zirconium silicide (ZrSi2) (space group C2/c, monoclinic), W replacing Zr (W(Zr)), 1-in-10 replacement; SCAN+rVV10 (remark: doubtful: it includes the strain energy of another functional's geometry); substitution energy E_sub: 3.04 eV
HfSHBr, Nb replacing Hf (Nb(Hf)) in a sheet, 1-in-9 replacement; LDA (remark: doubtful: it includes the strain energy of another functional's geometry); substitution energy E_sub: 2.82 eV
Hf4SSe3Te4 (space group Pm), Lu substituting for Hf (site 3 of 4), 1 in 8; r²SCAN+D3(BJ); substitution energy E_sub: -0.51 eV
Ga5AlAsSb5 (space group Pm, monoclinic), Ge replacing Ga (Ge(Ga)) (site 5 of 5), 1-in-20 replacement; HSE (remark: doubtful); substitution energy E_sub: 1.26 eV
ordered HfS1.5Te0.5, Sb replacing Te (Sb(Te)) in a sheet, 1-in-6 replacement; HSE (remark: doubtful: it includes the strain energy of another functional's geometry); substitution energy E_sub: 1.82 eV
cesium palladium hydride (Cs2PdH2) (space group I4/mmm, tetragonal), Rb replacing Cs (Rb(Cs)), 1-in-10 replacement; GGA-PBEsol; substitution energy E_sub: 0.09 eV
ordered Sc3In0.25Al0.75 (space group P4/mmm, tetragonal), Tl replacing Al (Tl(Al)) (site 2 of 2), 1-in-6 replacement; PET-OMat-S (machine-learned potential); substitution energy E_sub: 0.19 eV
CoPd2Al3 (space group P4/mmm), Au substituting for Co, 1 in 4; WC (remark: doubtful: it includes the strain energy of another functional's geometry); substitution energy E_sub: 0.77 eV
Sr2CaZn3Sn4 intermetallic (space group C222, orthorhombic), La replacing Sr (La(Sr)), 1-in-6 replacement; r²SCAN+rVV10 (remark: doubtful: it includes the strain energy of another functional's geometry); substitution energy E_sub: -0.31 eV
potassium sodium copper phosphide (KNa2Cu3P2) (space group R-3m, rhombohedral), Ag replacing Cu (Ag(Cu)), 1-in-12 replacement; vdW-DF-cx (remark: doubtful: it includes the strain energy of another functional's geometry); substitution energy E_sub: 0.12 eV
bismuth iron aluminum oxide (Bi2FeAlO6) (space group R-3, rhombohedral), Co replacing Fe (Co(Fe)), 1-in-4 replacement; r²SCAN+rVV10 (remark: not the ground state); substitution energy E_sub: 1.40 eV
silver copper tin sulfide (Ag2CuSnS4) (space group I-4, tetragonal), Al replacing Sn (Al(Sn)), 1-in-4 replacement; AM05 (remark: doubtful: it includes the strain energy of another functional's geometry); substitution energy E_sub: -0.90 eV
SnGe5 (space group P21), In substituting for Ge (site 5 of 5), 1 in 20; LDA; substitution energy E_sub: 0.53 eV
Ba3SiO5 (space group P-43m, cubic), Al replacing Si (Al(Si)), 1-in-4 replacement; MACE-MPA-0 (machine-learned potential); substitution energy E_sub: 1.39 eV
chalcopyrite CdSiAs2, S replacing As (S(As)), 1-in-16 replacement; r²SCAN; substitution energy E_sub: 0.45 eV
palladium mercury phosphide (Pd5HgP) (space group P4/mmm, tetragonal), Zn replacing Hg (Zn(Hg)), 1-in-4 replacement; vdW-DF3-opt1; substitution energy E_sub: -0.64 eV